Computed values

[r2SCAN] ordered CaSe0.8Te0.2 in I4/m, (001)-plane biaxial strain: -1%: energy relative to the unstrained cell = 2.172 meV/atom, mean in-plane stress, positive in tension = -1.303 GPa
[r2SCAN] V2MoO8 in Cmm2, -2.25% uniaxial strain along [010], other dimensions held: energy relative to the unstrained cell = 6.309 meV/atom, uniaxial stress, positive in tension = -6.817 GPa
[PBEsol] Al3P2As in I-4m2, (001)-plane biaxial strain: +3%: energy relative to the unstrained cell = 13.38 meV/atom, mean in-plane stress, positive in tension = 3.279 GPa
[PBEsol] chalcopyrite-type CuPN2, +0.8% strain applied along the [001] axis: energy relative to the unstrained cell = 0.395 meV/atom, uniaxial stress, positive in tension = 1.772 GPa